DFT results

With DFT (PBEsol), we obtain for ZrNbAlC (P63mc) a room-temperature resistivity of 19.6 uOhm cm.

With DFT (PBEsol), we obtain for BaScCu2Ge2 (P-3m1) (in the unit cell of BaYCu2Ge2) a room-temperature resistivity of 38.5 uOhm cm.

Calculations on Ca2AuNi2 (Immm) (on the lattice of Ca2RhNi2) with r2SCAN meta-GGA yield a room-temperature resistivity of 17.0 uOhm cm.

Calculations on MoAlSi (Fdd2) with DFT (PBEsol) yield a room-temperature resistivity of 31.2 uOhm cm.

Measurements on unstrained TiN (face-centred cubic, Fm-3m) find a resistivity of 25 μΩ cm (298 K). Calculations on rock-salt TiN (Fm-3m) (-2.4% biaxial strain in the (111) plane) with r2SCAN meta-GGA yield a room-temperature resistivity of 14.1 uOhm cm.

With DFT (PBEsol), we obtain for BaZnGeSi2 (I-4m2) a room-temperature resistivity of 33.0 uOhm cm.

With DFT (PBEsol), we obtain for MgAu3 (I4/mmm) a room-temperature resistivity of 5.3 uOhm cm.

Calculations on CaCu2 (Imma) with DFT (PBEsol) yield a room-temperature resistivity of 8.3 uOhm cm.